At the r²SCAN+DMFT at 600 K level, SmVO3 (space group Pnma) (double counting: following, kelvin: 600) (remark: 4f levels left out) shows a minimum of the magnetic-ion character at the VBM and at the CBM (DMFT, 0 if gapless or if the gap is set by a wide band) of 84 %.
According to r2SCAN, the Si2 Th3(201) surface (space group P4/mbm) has an electron work function of 3.30 eV.
At the r²SCAN+U level, the Ca1 Cr1 La1 O6 Ti1(010) surface (space group Pc) shows an E_surf of 1.41 J/m^2.
At the r2SCAN level, Ni1 Pd7 (space group Fm3̄m) shows a crystal density of 11.48 g/cm³.